Relaxed structures from a DFT study of an O vacancy near the interface of amorphous HfO2 on amorphous Al2O3

They can include metastable forms and reference structures, such as a clean host or a free molecule. Learned potentials proposed many of the starting structures, and made any amorphous part.

A periodic cell (Al52Hf40O157, charge -2), relaxed in r2SCAN:
249
Lattice="11 0 0 0 11 0 0 0 23.3476" pbc="T T T"
O 0.78 4.498 0.125
Hf 0.062 6.549 0.189
Hf 4.696 2.184 0.438
O 9.718 3.049 0.516
O 3.774 5.413 0.503
O 7.274 7.264 0.521
Hf 1.422 9.418 0.466
O 2.554 0.176 0.71
Hf 8.209 1.836 0.828
O 1.784 7.441 1.12
Hf 8.1 8.939 1.082
Hf 4.391 9.95 1.13
O 10.15 8.246 1.159
O 4.482 7.766 1.308
O 8.656 10.998 1.5
O 7.45 4.936 1.56
O 0.999 1.888 1.728
O 6.361 9.797 1.785
O 5.055 3.703 1.911
Hf 5.252 5.764 1.926
O 10.155 5.6 1.993
O 4.499 1.148 2.106
Hf 0.074 3.727 2.12
O 1.072 9.716 2.518
O 7.137 1.799 2.669
Hf 2.423 0.69 2.878
O 1.694 4.366 2.93
Hf 2.814 8.133 2.874
Hf 10.681 8.267 3.164
O 8.459 9.013 3.162
O 3.695 9.998 3.183
Hf 8.437 5.244 3.258
O 3.865 6.365 3.319
Hf 7.393 10.878 3.309
O 9.549 3.461 3.522
O 6.611 6.449 3.471
O 1.19 7.083 3.586
Hf 5.275 2.641 3.656
O 3.434 1.931 4.161
O 9.37 6.932 4.184
O 7.103 4.011 4.359
O 8.925 0.537 4.516
O 1.234 0.874 4.491
O 4.502 4.293 4.482
Hf 2.498 5.272 4.453
Hf 7.392 7.942 4.694
O 6.333 9.783 4.67
Hf 8.362 2.509 5.04
O 10.742 9.135 4.978
O 6.397 1.615 5.196
O 2.975 8.318 5.288
Hf 10.727 0.092 5.502
O 1.82 3.618 5.543
Hf 5.65 5.575 5.601
O 5.611 7.621 5.717
Hf 4.571 9.399 5.84
O 1.145 6.133 5.865
O 7.663 6.167 5.857
O 4.076 0.335 6.049
Hf 2.554 1.744 6.116
Hf 10.303 7.236 6.118
O 10.212 2.078 6.167
O 9.95 5.123 6.186
O 8.514 8.662 6.188
O 3.73 5.814 6.368
O 1.357 0.083 6.887
O 8.053 3.193 6.917
O 4.284 2.867 6.997
Hf 0.612 4.271 7.007
Hf 2.513 7.266 7.029
Hf 5.583 1.285 7.174
O 0.715 8.277 7.305
O 9.836 10.654 7.416
O 6.177 5.039 7.509
Hf 8.318 5.13 7.522
O 5.814 10.105 7.53
O 7.659 0.847 7.568
Hf 7.856 9.865 7.584
O 1.522 2.531 7.828
O 3.638 8.781 7.809
O 9.439 6.976 7.91
Hf 9.375 1.846 8.071
O 1.541 5.606 8.264
O 10.044 3.856 8.425
Hf 0.574 9.98 8.405
O 3.819 0.817 8.617
Hf 4.857 4.076 8.69
O 5.953 2.392 8.917
O 10.936 0.857 9.371
O 8.347 9.282 9.383
Hf 4.219 9.963 9.398
Hf 2.182 1.684 9.572
O 3.124 3.534 9.629
O 8.305 5.49 9.573
O 4.158 5.87 9.569
O 2.082 10.389 9.736
Hf 9.398 7.38 9.9
O 8.808 2.228 9.998
O 10.998 8.674 9.96
Hf 2.144 5.328 10.106
O 5.72 8.491 10.065
O 5.875 10.982 10.283
O 2.295 7.322 10.391
O 0.757 3.893 10.524
Hf 9.551 4.101 10.519
O 5.626 3.956 10.808
Hf 5.635 1.891 10.88
O 10.458 6.082 11.031
Hf 4.407 7.25 11.004
Hf 7.188 9.626 11.065
O 3.736 1.517 11.214
Hf 10.143 0.903 11.291
O 3.633 9.171 11.291
O 1.286 1.509 11.536
O 8.326 7.909 11.511
Hf 1.513 8.957 11.466
O 8.193 0.315 11.772
O 10.172 2.741 12.103
O 8.218 4.449 12.059
Al 6.484 4.79 12.057
O 6.1 6.52 12.057
O 10.924 10.194 12.107
Al 0.878 3.256 12.181
Al 2.73 1.243 12.686
O 6.442 2.074 12.733
Al 10.718 6.319 12.789
O 0.988 7.56 12.898
Al 7.44 7.351 12.986
O 6.785 9.124 13.012
O 0.577 4.798 13.121
O 2.087 10.48 13.202
O 2.221 2.93 13.34
Al 8.084 1.339 13.353
O 4.214 0.654 13.642
O 9.018 6.366 13.577
Al 2.839 6.544 13.565
O 9.783 0.754 13.696
O 6.564 4.597 13.854
Al 0.297 10.696 13.871
Al 8.351 4.553 13.957
O 3.528 8.212 14.039
Al 5.595 1.536 14.215
Al 3.545 10.026 14.25
O 8.611 2.822 14.304
O 7 0.475 14.558
O 4.396 5.879 14.555
Al 1.513 4.092 14.658
Al 6.829 9.707 14.69
O 6.74 7.329 14.758
O 0.849 1.201 14.881
Al 10.204 2.122 14.915
O 1.969 5.823 15.049
Al 4.886 7.556 15.058
Al 5.402 4.609 15.151
O 10.814 9.645 15.213
O 10.831 3.791 15.343
O 5.177 9.514 15.326
O 5.218 2.808 15.397
O 8.238 9.168 15.617
O 8.418 5.194 15.791
O 3.05 10.787 15.773
Al 8.223 7.276 15.868
Al 2.186 1.326 16.028
O 2.394 3.178 15.973
O 9.999 7.056 16.186
O 9.647 1.199 16.326
Al 10.243 5.154 16.42
Al 9.341 10.396 16.358
Al 0.074 8.435 16.479
O 4.343 7.386 16.729
Al 2.26 6.215 16.784
O 5.885 4.868 16.892
Al 4.379 10.267 16.981
O 1.637 7.887 17.122
Al 5.515 2.382 17.154
O 5.285 0.719 17.271
Al 7.668 4.615 17.336
O 0.726 5.457 17.332
O 7.257 2.811 17.376
O 7.403 7.158 17.488
Al 8.53 1.625 17.587
O 10.373 9.666 17.633
O 8.041 10.945 17.626
O 2.498 1.523 17.733
Al 2.547 3.361 17.767
Al 5.666 7.621 17.838
O 9.581 4.305 17.898
O 3.213 5.157 17.865
O 5.599 9.342 18.065
O 2.998 10.031 18.176
O 4.413 3.143 18.397
Al 4.919 4.959 18.445
Al 2.173 8.606 18.655
Al 6.968 10.193 18.762
O 1.185 3.506 18.942
Al 0.17 5.02 19.017
O 9.176 2.01 19.149
O 7.658 5.09 19.074
Al 2.738 0.471 19.232
O 5.375 6.546 19.17
Al 10.752 10.329 19.242
Al 8.083 6.928 19.253
O 9.817 6.758 19.403
O 0.913 0.589 19.545
O 7.81 8.823 19.522
Al 8.848 3.796 19.592
O 0.732 8.926 19.646
O 1.199 6.209 19.898
O 3.138 7.872 19.895
O 6.794 0.396 20.126
Al 1.046 2.265 20.204
O 5.398 4.388 20.241
O 2.795 1.954 20.27
Al 4.025 3.165 20.376
Al 0.054 7.477 20.393
O 9.558 10.759 20.437
O 10.301 4.206 20.526
O 3.844 10.611 20.496
Al 8.355 1.235 20.578
Al 2.756 6.269 20.746
O 7.888 3 20.883
Al 5.799 6.045 20.961
O 7.345 6.943 20.974
O 3.031 4.484 21.102
Al 4.057 8.849 21.101
Al 7.364 8.681 21.237
Al 5.333 0.241 21.274
O 5.114 2.184 21.399
O 5.755 9.331 21.427
Al 6.418 3.431 21.648
O 4.393 6.913 21.685
O 0.517 2.389 21.91
O 10.978 7.954 22.081
Al 9.712 10.62 22.195
O 8.623 1.008 22.347
Al 10.411 3.844 22.34
O 6.446 5.047 22.371
O 1.987 6.322 22.365
O 8.474 9.348 22.448
O 9.454 5.452 22.708
O 3.17 8.918 22.685
Al 2.527 4.53 22.878
O 0.269 10.952 22.945
O 5.111 0.292 23.044
O 2.844 2.759 23.231
Al 1.365 1.488 23.338
O 6.629 2.643 23.299
Al 7.801 5.682 23.318
Al 3.367 7.128 23.321

A periodic cell (Al52Hf40O157, charge -1, net moment 1 μB), relaxed in r2SCAN:
249
Lattice="11 0 0 0 11 0 0 0 23.3476" pbc="T T T"
Al 7.802 5.732 -0.002
Al 3.329 7.164 0.012
O 0.772 4.519 0.144
Hf 0.069 6.558 0.251
Hf 1.211 9.507 0.34
Hf 4.707 2.296 0.438
O 2.434 0.174 0.52
O 9.684 3.083 0.505
O 3.774 5.452 0.517
O 7.147 7.26 0.627
Hf 8.182 1.845 0.806
Hf 4.533 9.991 0.966
Hf 8.088 8.948 1.089
O 1.769 7.612 1.157
O 10.074 8.23 1.155
O 4.448 7.823 1.318
O 8.618 10.984 1.46
O 7.498 4.968 1.595
O 1 1.937 1.671
Hf 5.378 5.808 1.84
O 6.333 9.828 1.79
O 5.077 3.748 1.947
O 4.416 1.143 2.003
O 10.203 5.637 2.012
Hf 0.078 3.767 2.149
O 0.883 9.878 2.342
O 7.066 1.754 2.599
O 3.439 9.926 2.635
Hf 2.347 0.715 2.756
O 1.66 4.4 3.025
Hf 2.922 7.981 3.065
Hf 10.678 8.342 3.158
O 8.457 9.036 3.166
O 3.923 6.259 3.305
Hf 8.449 5.261 3.353
Hf 7.39 10.891 3.378
O 9.555 3.474 3.535
O 6.604 6.455 3.481
Hf 5.293 2.603 3.654
O 1.196 7.183 3.677
O 3.48 1.811 4.131
O 9.444 6.963 4.175
O 7.09 3.952 4.331
O 1.259 0.845 4.439
O 8.975 0.541 4.479
O 4.517 4.199 4.586
Hf 2.616 5.129 4.595
Hf 7.476 7.928 4.73
O 6.349 9.731 4.701
O 3.234 8.509 4.946
O 10.794 9.143 4.992
O 6.46 1.527 5.125
Hf 8.393 2.49 5.054
Hf 10.777 0.099 5.502
O 1.901 3.498 5.564
Hf 5.744 5.529 5.59
O 7.775 6.021 5.702
O 5.775 7.563 5.858
O 1.354 6.043 6.023
Hf 4.651 9.266 6.029
O 4.176 0.243 6.067
Hf 2.633 1.615 6.11
O 10.075 5.093 6.132
Hf 10.561 7.183 6.11
O 10.277 2.068 6.175
O 8.578 8.608 6.214
O 3.83 5.838 6.394
O 1.414 0.008 6.833
O 8.101 3.175 6.893
O 4.336 2.807 6.974
Hf 0.644 4.13 7.026
Hf 5.641 1.226 7.201
O 0.951 8.174 7.343
O 9.907 10.604 7.415
O 7.73 0.817 7.489
O 6.283 5.009 7.477
Hf 8.429 5.107 7.477
Hf 2.636 6.891 7.633
Hf 7.931 9.827 7.59
O 5.894 10.096 7.66
O 1.588 2.42 7.83
O 3.698 8.679 7.839
O 9.581 6.937 7.856
Hf 9.426 1.788 8.091
O 10.062 3.799 8.409
O 1.461 5.372 8.399
Hf 0.653 9.901 8.382
O 3.873 0.785 8.64
Hf 4.865 4.064 8.595
O 5.999 2.378 8.892
O 4.03 5.943 9.149
O 10.97 0.807 9.368
O 8.379 9.236 9.384
Hf 4.282 9.911 9.438
O 8.362 5.473 9.517
Hf 2.207 1.635 9.608
O 3.19 3.486 9.646
O 2.115 10.351 9.722
Hf 9.414 7.328 9.88
O 0.001 8.654 9.933
O 8.822 2.184 9.975
O 5.731 8.463 10.066
O 2.251 7.277 10.162
Hf 2.206 5.207 10.281
O 5.876 10.979 10.358
Hf 9.564 4.052 10.519
O 0.764 3.779 10.555
O 5.611 4.008 10.739
Hf 5.594 1.911 10.841
O 10.466 6.032 11.026
Hf 4.358 7.121 10.972
Hf 7.186 9.573 11.059
O 3.714 1.493 11.234
Hf 10.166 0.82 11.286
O 3.62 9.067 11.257
Hf 1.527 8.873 11.428
O 8.327 7.846 11.495
O 1.274 1.442 11.578
O 8.229 0.26 11.77
O 8.213 4.429 12.035
Al 6.476 4.761 12.041
O 10.132 2.674 12.102
O 6.073 6.486 12.052
O 10.959 10.125 12.114
Al 0.84 3.172 12.219
Al 2.729 1.214 12.715
O 6.453 2.081 12.675
Al 10.691 6.275 12.783
O 0.983 7.5 12.88
Al 7.419 7.317 12.976
O 6.795 9.092 13.009
O 0.559 4.755 13.113
O 2.104 10.471 13.238
Al 8.112 1.326 13.314
O 2.22 2.916 13.349
Al 2.782 6.612 13.528
O 4.236 0.649 13.639
O 9.005 6.33 13.576
O 9.801 0.725 13.705
O 6.551 4.562 13.846
Al 0.317 10.674 13.876
Al 8.339 4.536 13.958
O 3.482 8.232 14.103
Al 5.616 1.553 14.174
O 8.618 2.808 14.294
Al 3.556 10.037 14.281
O 7.005 0.48 14.524
O 4.376 5.867 14.518
Al 1.51 4.117 14.656
Al 6.819 9.713 14.672
O 6.719 7.306 14.758
O 0.854 1.207 14.891
Al 10.21 2.118 14.915
O 1.949 5.855 15.037
Al 4.861 7.536 15.044
Al 5.377 4.6 15.137
O 10.81 9.644 15.224
O 5.176 9.523 15.339
O 5.223 2.78 15.412
O 10.832 3.799 15.365
O 8.218 9.175 15.616
O 8.411 5.189 15.799
O 3.087 10.86 15.792
Al 8.197 7.289 15.868
Al 2.184 1.374 16.032
O 2.403 3.22 15.974
O 9.97 7.069 16.203
O 9.656 1.212 16.334
Al 9.326 10.409 16.345
Al 10.248 5.18 16.427
Al 0.05 8.442 16.494
O 4.285 7.341 16.713
Al 2.296 6.271 16.77
O 5.849 4.883 16.888
Al 4.352 10.313 17.004
O 1.619 7.925 17.146
Al 5.516 2.389 17.181
Al 7.632 4.667 17.335
O 0.739 5.508 17.338
O 5.327 0.715 17.423
O 7.256 2.851 17.382
O 7.357 7.17 17.48
Al 8.525 1.655 17.57
O 10.339 9.68 17.637
O 8.017 10.981 17.605
O 2.49 1.573 17.744
Al 2.532 3.412 17.766
Al 5.613 7.623 17.817
O 9.602 4.391 17.945
O 3.193 5.184 17.892
O 5.509 9.332 18.047
O 2.955 10.08 18.195
O 4.412 3.173 18.424
Al 4.901 4.987 18.452
Al 2.122 8.659 18.675
Al 6.843 10.287 18.68
O 1.175 3.551 18.949
Al 0.169 5.056 19.014
O 9.153 2.06 19.14
O 7.628 5.14 19.074
Al 2.693 0.519 19.238
O 5.326 6.584 19.18
Al 10.698 10.376 19.229
Al 8.016 6.997 19.259
O 0.86 0.64 19.541
O 9.735 6.907 19.505
O 7.647 8.891 19.492
Al 8.832 3.853 19.587
O 0.695 8.998 19.68
O 3.072 7.928 19.937
O 1.126 6.264 19.957
O 6.718 0.446 20.099
Al 1.005 2.309 20.193
O 2.757 1.995 20.293
O 5.37 4.444 20.278
Al 3.987 3.215 20.38
O 9.464 10.787 20.394
Al 8.281 1.289 20.533
O 10.278 4.245 20.546
Al 0.017 7.566 20.458
O 3.796 10.656 20.529
Al 2.703 6.319 20.769
O 7.85 3.054 20.861
Al 5.745 6.104 20.981
O 7.278 7.005 20.991
O 2.993 4.54 21.111
Al 3.995 8.902 21.133
Al 7.263 8.744 21.202
Al 5.295 0.326 21.254
O 5.079 2.254 21.417
O 5.676 9.389 21.545
Al 6.396 3.505 21.643
O 4.341 6.976 21.712
O 0.491 2.422 21.906
Al 9.556 10.638 22.141
O 0.083 8.095 22.17
O 8.492 1.024 22.308
Al 10.392 3.884 22.349
O 6.418 5.116 22.415
O 1.957 6.358 22.419
O 8.403 9.318 22.435
O 9.462 5.551 22.723
O 3.136 8.976 22.772
Al 2.522 4.573 22.89
O 0.095 10.963 22.884
O 5.188 0.406 23.033
O 2.84 2.81 23.225
Al 1.363 1.561 23.278
O 6.636 2.736 23.294

A periodic cell (Al52Hf40O157, charge +1, net moment 1 μB), relaxed in r2SCAN:
249
Lattice="11 0 0 0 11 0 0 0 23.3476" pbc="T T T"
Al 3.331 7.166 0.016
O 0.76 4.506 0.139
Hf 0.061 6.542 0.271
Hf 1.222 9.491 0.293
Hf 4.699 2.255 0.424
O 9.674 3.075 0.494
O 3.776 5.45 0.529
O 2.454 0.149 0.552
O 7.096 7.247 0.628
Hf 8.177 1.832 0.787
Hf 4.497 9.995 1.025
Hf 8.043 8.937 1.066
O 1.797 7.627 1.158
O 10.015 8.19 1.152
O 4.419 7.836 1.35
O 8.609 10.976 1.476
O 7.482 4.959 1.557
O 0.978 1.899 1.669
Hf 5.373 5.786 1.819
O 6.314 9.835 1.795
O 5.069 3.721 1.939
O 4.412 1.103 2.018
O 10.179 5.582 1.998
Hf 0.057 3.723 2.117
O 0.856 9.917 2.29
O 7.063 1.76 2.593
Hf 2.329 0.702 2.765
O 3.439 9.893 2.791
O 1.686 4.37 2.924
Hf 2.864 7.949 3.066
Hf 10.609 8.479 3.127
O 8.415 9.044 3.157
Hf 8.46 5.25 3.279
O 3.891 6.252 3.306
Hf 7.406 10.907 3.358
O 9.557 3.46 3.532
O 6.597 6.418 3.485
Hf 5.291 2.562 3.628
O 1.094 7.294 3.572
O 3.454 1.838 4.123
O 9.382 6.976 4.128
O 7.122 3.984 4.363
O 8.969 0.574 4.493
O 1.266 0.821 4.467
Hf 2.646 4.986 4.502
O 4.556 4.163 4.559
Hf 7.419 7.918 4.692
O 6.305 9.736 4.658
O 10.713 9.208 4.976
O 6.468 1.542 5.14
Hf 8.396 2.525 5.072
O 3.098 8.295 5.19
Hf 10.756 0.13 5.52
O 1.84 3.452 5.534
Hf 5.744 5.504 5.593
O 1.238 6.034 5.744
O 7.752 6.103 5.8
O 5.693 7.553 5.786
O 4.177 0.257 6.017
Hf 10.352 7.191 6.05
Hf 4.687 9.319 5.971
Hf 2.629 1.621 6.127
O 10.272 2.109 6.203
O 10.006 5.088 6.152
O 8.537 8.631 6.183
O 3.797 5.752 6.336
O 1.416 0.023 6.876
O 8.078 3.17 6.945
Hf 2.539 7.182 6.933
O 4.363 2.812 6.99
Hf 0.62 4.166 6.968
Hf 5.646 1.25 7.176
O 0.771 8.231 7.215
O 9.89 10.632 7.424
O 6.249 5.022 7.51
Hf 8.386 5.116 7.527
O 7.715 0.808 7.551
Hf 7.938 9.825 7.608
O 5.876 10.053 7.596
O 1.571 2.47 7.826
O 3.652 8.684 7.811
O 9.511 6.954 7.875
Hf 9.418 1.817 8.11
O 1.562 5.592 8.184
O 10.086 3.84 8.426
Hf 0.62 9.918 8.394
O 3.853 0.761 8.57
Hf 4.935 4.035 8.694
O 6.011 2.337 8.93
O 10.98 0.801 9.382
O 8.44 9.261 9.405
Hf 4.274 9.925 9.387
O 4.201 5.849 9.54
Hf 2.223 1.629 9.568
O 3.182 3.491 9.582
O 8.362 5.488 9.569
O 2.124 10.34 9.729
Hf 9.441 7.342 9.895
O 0.121 8.576 9.941
O 8.876 2.21 10.024
Hf 2.18 5.263 9.986
O 5.772 8.432 10.034
O 5.9 10.93 10.304
O 0.813 3.881 10.518
Hf 9.59 4.095 10.551
O 2.351 7.123 10.696
O 5.644 3.926 10.806
Hf 5.675 1.848 10.893
Hf 4.513 7.215 10.983
O 10.478 6.063 11.068
Hf 7.254 9.613 11.08
O 3.767 1.484 11.187
O 3.676 9.118 11.236
Hf 10.193 0.904 11.323
O 1.328 1.5 11.537
O 8.358 7.874 11.505
Hf 1.57 8.941 11.475
O 8.222 0.305 11.771
O 10.242 2.77 12.124
O 8.238 4.424 12.069
Al 6.506 4.733 12.077
O 6.125 6.476 12.06
O 10.969 10.154 12.1
Al 0.955 3.257 12.184
Al 2.775 1.237 12.685
O 6.473 2.082 12.736
Al 10.756 6.299 12.817
Al 7.477 7.321 12.989
O 1.072 7.518 13.004
O 6.813 9.098 13.002
O 0.736 4.832 13.11
O 2.125 10.471 13.199
O 2.289 2.923 13.347
Al 8.106 1.332 13.361
O 4.261 0.646 13.619
O 9.056 6.337 13.58
O 9.826 0.764 13.659
Al 2.66 6.673 13.733
O 6.559 4.583 13.873
Al 0.329 10.694 13.881
Al 8.353 4.544 13.993
O 3.534 8.231 14.006
Al 5.62 1.546 14.222
O 8.628 2.813 14.306
Al 3.585 10.05 14.264
O 4.337 5.873 14.464
O 7.017 0.469 14.554
Al 1.542 4.103 14.685
O 6.739 7.303 14.745
Al 6.829 9.702 14.681
O 0.869 1.219 14.877
Al 10.227 2.137 14.908
Al 4.891 7.536 15.024
Al 5.351 4.61 15.138
O 1.931 5.849 15.153
O 10.819 9.652 15.213
O 10.838 3.829 15.329
O 5.171 9.508 15.305
O 5.2 2.798 15.407
O 8.229 9.164 15.616
O 8.413 5.202 15.798
O 3.075 10.835 15.773
Al 8.212 7.282 15.882
Al 2.189 1.36 16.041
O 2.405 3.211 15.999
O 9.987 7.069 16.2
O 9.649 1.211 16.309
Al 10.244 5.181 16.444
Al 9.322 10.409 16.354
Al 0.057 8.45 16.495
O 4.314 7.337 16.686
O 5.834 4.888 16.883
Al 2.252 6.255 16.875
Al 4.346 10.304 17.003
Al 5.503 2.397 17.176
O 1.62 7.926 17.166
O 5.305 0.722 17.344
Al 7.626 4.663 17.333
O 7.244 2.848 17.367
O 0.704 5.504 17.394
O 7.367 7.151 17.482
Al 8.518 1.655 17.556
O 10.346 9.682 17.632
O 8.018 10.975 17.601
O 2.478 1.554 17.751
Al 2.527 3.391 17.799
Al 5.624 7.616 17.814
O 9.565 4.365 17.929
O 3.184 5.179 17.947
O 5.529 9.333 18.027
O 2.961 10.071 18.196
O 4.403 3.163 18.425
Al 4.904 4.98 18.467
Al 2.118 8.664 18.696
Al 6.874 10.252 18.689
O 1.154 3.54 18.964
O 9.14 2.042 19.132
Al 0.14 5.048 19.058
O 7.609 5.123 19.079
Al 2.692 0.506 19.249
O 5.334 6.584 19.184
Al 10.695 10.367 19.23
Al 8.02 6.965 19.268
O 9.741 6.865 19.517
O 7.665 8.854 19.49
O 0.86 0.621 19.553
Al 8.807 3.827 19.58
O 0.681 8.984 19.689
O 3.066 7.912 19.945
O 1.119 6.245 19.992
O 6.712 0.426 20.09
Al 0.999 2.291 20.198
O 2.752 1.986 20.293
O 5.358 4.432 20.278
Al 3.978 3.205 20.393
O 9.453 10.77 20.388
Al 8.272 1.271 20.526
O 10.246 4.231 20.547
Al 0.013 7.553 20.474
O 3.786 10.642 20.535
Al 2.698 6.304 20.787
O 7.833 3.03 20.86
Al 5.738 6.094 20.982
O 7.287 6.98 21.015
O 2.992 4.527 21.135
Al 3.999 8.887 21.132
Al 7.269 8.724 21.197
Al 5.293 0.294 21.254
O 5.067 2.233 21.431
O 5.683 9.374 21.512
Al 6.383 3.488 21.642
O 4.339 6.969 21.722
O 0.488 2.417 21.908
Al 9.566 10.625 22.131
O 0.097 8.102 22.189
O 8.492 1.003 22.306
Al 10.389 3.877 22.338
O 6.396 5.097 22.413
O 1.954 6.349 22.442
O 8.403 9.307 22.433
O 9.462 5.562 22.721
O 3.146 8.977 22.773
Al 2.517 4.561 22.906
O 0.114 10.966 22.862
O 5.172 0.361 23.041
O 2.833 2.792 23.243
Al 1.358 1.538 23.274
O 6.623 2.714 23.294
Al 7.786 5.743 23.303

A periodic cell (Al52Hf40O157, charge +1, net moment 1 μB), relaxed in r2SCAN:
249
Lattice="11 0 0 0 11 0 0 0 23.3476" pbc="T T T"
Al 3.306 7.159 0.025
O 0.745 4.51 0.144
Hf 0.047 6.547 0.248
Hf 1.189 9.492 0.322
Hf 4.683 2.273 0.427
O 2.417 0.157 0.539
O 9.661 3.075 0.503
O 3.752 5.446 0.531
O 7.105 7.252 0.628
Hf 8.159 1.837 0.804
Hf 4.496 9.988 0.995
O 10.029 8.21 1.149
Hf 8.052 8.938 1.074
O 1.739 7.609 1.176
O 4.41 7.82 1.346
O 8.585 10.976 1.476
O 7.47 4.967 1.589
O 0.967 1.92 1.669
Hf 5.356 5.797 1.834
O 6.305 9.821 1.798
O 5.053 3.73 1.948
O 4.402 1.115 2.003
O 10.172 5.615 2.013
Hf 0.043 3.745 2.125
O 0.849 9.884 2.33
O 7.059 1.754 2.628
Hf 2.317 0.696 2.742
O 3.417 9.906 2.703
O 1.648 4.386 2.99
Hf 2.879 7.964 3.094
Hf 10.635 8.374 3.135
O 8.428 9.027 3.166
Hf 8.442 5.261 3.328
O 3.893 6.247 3.321
Hf 7.369 10.875 3.365
O 9.532 3.464 3.532
O 6.585 6.435 3.499
Hf 5.275 2.587 3.643
O 1.13 7.203 3.685
O 3.451 1.807 4.113
O 9.415 6.971 4.17
O 7.07 3.955 4.345
O 1.239 0.809 4.443
O 8.946 0.532 4.499
Hf 2.607 5.053 4.536
O 4.513 4.198 4.573
Hf 7.457 7.918 4.73
O 6.309 9.707 4.691
Hf 8.37 2.49 5.042
O 3.201 8.372 5.041
O 10.755 9.147 4.995
O 6.436 1.531 5.16
Hf 10.739 0.091 5.497
O 1.843 3.461 5.525
Hf 5.779 5.502 5.575
O 7.786 6.016 5.713
O 5.729 7.513 5.858
O 1.411 6.035 5.982
Hf 4.646 9.255 6.002
O 4.149 0.215 6.069
Hf 2.6 1.587 6.061
O 10.101 5.114 6.129
Hf 10.573 7.186 6.064
O 10.282 2.065 6.182
O 8.531 8.628 6.222
O 3.898 5.545 6.655
O 1.413 10.994 6.845
O 4.271 2.758 6.862
O 8.127 3.182 6.89
Hf 0.649 4.124 7.006
Hf 5.616 1.226 7.196
O 0.933 8.192 7.318
O 9.907 10.617 7.429
O 6.337 5.017 7.506
Hf 8.453 5.122 7.484
Hf 2.612 6.926 7.535
O 7.704 0.831 7.562
Hf 7.933 9.838 7.615
O 5.877 10.088 7.672
O 1.605 2.429 7.825
O 9.6 6.967 7.841
O 3.701 8.675 7.847
Hf 9.421 1.804 8.075
Hf 4.69 4.157 8.312
O 10.073 3.817 8.407
O 1.46 5.404 8.386
Hf 0.677 9.926 8.375
O 3.89 0.794 8.667
O 5.894 2.522 8.81
O 3.969 6.048 9.254
O 10.993 0.817 9.379
O 8.466 9.27 9.402
Hf 4.305 9.916 9.406
O 8.413 5.523 9.544
Hf 2.19 1.67 9.617
O 3.21 3.56 9.625
O 2.136 10.39 9.774
Hf 9.473 7.339 9.865
O 8.863 2.205 9.995
O 5.837 8.481 10.036
O 0.151 8.592 9.973
Hf 2.145 5.211 10.263
O 5.851 0.005 10.422
O 0.817 3.707 10.507
Hf 9.585 4.07 10.514
Hf 5.52 2.039 10.756
O 5.548 4.109 10.84
Hf 4.696 7.048 10.86
O 10.61 6.02 10.973
O 3.534 8.73 11.032
Hf 7.271 9.665 11.074
O 3.674 1.56 11.228
Hf 10.17 0.907 11.294
O 8.446 7.91 11.504
Hf 1.479 9.027 11.494
O 1.263 1.438 11.617
O 8.252 0.316 11.769
O 3.153 6.064 11.896
O 8.273 4.443 12.046
O 10.175 2.752 12.125
Al 6.544 4.731 12.092
O 6.238 6.5 12.052
O 10.92 10.159 12.135
Al 0.891 3.185 12.22
O 6.433 2.123 12.615
Al 2.737 1.242 12.724
Al 10.768 6.28 12.746
O 1.098 7.497 12.831
Al 7.554 7.36 12.982
O 6.857 9.117 12.989
O 0.712 4.806 13.053
O 2.119 10.443 13.18
Al 8.09 1.38 13.308
O 2.262 2.93 13.354
O 9.111 6.335 13.546
O 4.226 0.652 13.622
Al 2.748 6.635 13.588
O 9.795 0.775 13.686
O 6.602 4.603 13.874
O 3.559 8.224 13.932
Al 0.294 10.72 13.895
Al 8.389 4.568 13.991
Al 5.596 1.596 14.123
O 8.608 2.832 14.297
Al 3.583 10.034 14.26
O 4.377 5.887 14.396
O 6.983 0.521 14.485
Al 1.533 4.117 14.665
O 6.771 7.313 14.725
Al 6.826 9.758 14.652
O 0.864 1.227 14.862
Al 10.2 2.148 14.907
O 1.964 5.87 15.049
Al 4.909 7.55 14.976
Al 5.37 4.632 15.108
O 10.814 9.659 15.214
O 10.822 3.852 15.294
O 5.17 9.514 15.269
O 5.192 2.822 15.354
O 8.212 9.211 15.607
O 8.426 5.223 15.792
O 3.048 10.818 15.763
Al 8.197 7.334 15.899
Al 2.182 1.362 16.033
O 2.387 3.216 15.98
O 9.97 7.104 16.206
O 9.653 1.234 16.324
Al 10.239 5.208 16.427
Al 9.315 10.434 16.357
Al 0.052 8.472 16.504
O 4.304 7.344 16.635
Al 2.281 6.28 16.797
O 5.837 4.908 16.855
Al 4.327 10.323 16.997
Al 5.495 2.412 17.128
O 1.623 7.94 17.146
O 5.29 0.74 17.311
O 7.237 2.864 17.33
Al 7.623 4.671 17.311
O 0.728 5.519 17.333
O 7.344 7.188 17.478
Al 8.502 1.673 17.556
O 10.338 9.707 17.633
O 8.002 10.994 17.596
O 2.482 1.563 17.738
Al 2.535 3.406 17.773
Al 5.594 7.631 17.793
O 9.591 4.391 17.927
O 3.191 5.192 17.886
O 5.512 9.349 18.009
O 2.949 10.084 18.195
O 4.408 3.178 18.397
Al 4.902 4.99 18.443
Al 2.108 8.67 18.689
Al 6.858 10.267 18.685
O 1.167 3.557 18.939
Al 0.155 5.057 19.014
O 9.113 2.07 19.129
O 7.607 5.136 19.05
Al 2.68 0.521 19.245
O 5.309 6.595 19.162
Al 10.687 10.389 19.235
Al 7.999 6.987 19.258
O 0.85 0.648 19.544
O 9.72 6.893 19.5
O 7.647 8.879 19.493
Al 8.812 3.857 19.58
O 0.672 9 19.68
O 3.056 7.928 19.942
O 1.113 6.265 19.957
O 6.695 0.446 20.083
Al 0.995 2.321 20.191
O 2.749 2.006 20.279
O 5.355 4.446 20.266
Al 3.978 3.221 20.383
O 9.442 10.798 20.389
Al 8.257 1.295 20.53
O 10.265 4.242 20.535
Al 10.998 7.564 20.456
O 3.77 10.654 20.537
Al 2.684 6.317 20.779
O 7.843 3.064 20.875
Al 5.718 6.104 20.979
O 7.26 6.991 20.991
O 2.981 4.539 21.121
Al 3.977 8.898 21.14
Al 7.248 8.732 21.2
Al 5.279 0.313 21.251
O 5.064 2.252 21.424
O 5.662 9.384 21.524
Al 6.38 3.502 21.649
O 4.319 6.975 21.719
O 0.472 2.42 21.902
Al 9.538 10.639 22.134
O 0.073 8.094 22.173
O 8.463 1.016 22.311
Al 10.368 3.877 22.337
O 6.382 5.112 22.418
O 1.935 6.352 22.431
O 8.387 9.313 22.432
O 9.438 5.546 22.721
O 3.118 8.97 22.784
Al 2.501 4.564 22.896
O 0.08 10.962 22.879
O 5.159 0.382 23.034
O 2.815 2.796 23.231
Al 1.337 1.547 23.272
O 6.613 2.729 23.305
Al 7.773 5.731 23.333
